First-principles data

[DFT-LDA] monoclinic CuHg2AlTe3Se [Pc, monoclinic] (remark: doubtful: it includes the strain energy of another functional's geometry): alloy formation enthalpy from the Pmn21 parent compounds CuHg2AlTe4 and CuHg2AlSe4 = 11.92 meV/atom